Simulation summary

Compound & Symmetry & Theory & Result \\
\hline
Ga$_5$N$_7$TiZn & P1, no. 1 & r²SCAN & bulk modulus 189 GPa \\
CoRu2Zn & P-6m2 & r²SCAN & formation energy 0.14 eV per atom \\
CN$_2$Zn & I$\bar{4}$2d, no. 122 & r²SCAN & net magnetic moment 0.00 μB per atom \\
thortveitite-type Ge$_2$In$_2$O$_7$ & C2/m, no. 12 & r²SCAN+rVV10, averaged at 300 K & mean hole mass 3.08 mₑ \\
Ni$_5$Pt$_4$ & I4/mmm, no. 139 & r²SCAN & net magnetic moment 0.65 μB per atom \\
B$_2$C$_4$Hf$_3$Sc$_2$ & P6$_3$/mmc, no. 194 & r²SCAN & net magnetic moment 0.00 μB per atom \\
Si$_3$Te$_7$V$_8$ & Amm2, no. 38 & PBEsol & density 5.91 g/cm³; energy above competing phases 102 meV/atom; states at Fermi level 0.26 per eV per atom \\
Cu2WO4 & Cmc21 & r²SCAN & net magnetic moment 0.00 μB per atom \\
C$_3$TaTi$_2$(01$\bar{1}$2) surface & P$\bar{3}$m1, no. 164 & r²SCAN & work function 3.88 eV \\
Pt2Ti4N3 & P-3m1 & r²SCAN & net magnetic moment 0.00 μB per atom \\
N$_2$Sr$_2$Y & R$\bar{3}$m, no. 166 & r²SCAN+rVV10 & barrier to sliding 0.44 meV/Å²; barrier to sliding, at the harder gap if there are two 0.44 meV/Å² \\
ClGaHgS$_2$ & Pmn2$_1$, no. 31 & r²SCAN+rVV10 & density 5.02 g/cm³; cohesive energy 2.96 eV/atom \\
BaLa$_3$Sb$_2$Te$_4$Y$_2$ & P4/mmm, no. 123 & r²SCAN+rVV10 & volume 33.8 Å³ per atom \\
BiNaS$_2$ & Fd$\bar{3}$m, no. 227 & r²SCAN+rVV10 & formation energy -0.89 eV per atom \\
PbCu16Ga16Se16S15 & P2 & r²SCANh & density 5.19 g/cm³; energy above competing phases 41 meV/atom \\
B$_4$C$_4$Li$_2$Mg & P2$_1$/m, no. 11 & r²SCAN+rVV10 & density 2.28 g/cm³; energy above competing phases 20 meV/atom; cohesive energy 5.88 eV/atom \\